Calculations on hexagonal Gd2O3 [P-3m1] (+0.8% uniaxial strain along [0001]) with DFT-PBE yield a net spin moment of 2.80 μ_B/atom.

Calculations on hexagonal close-packed Pd with DFT-PBEsol (remark: without LO-TO splitting) yield a top zone-centre optical mode of 224 cm⁻¹.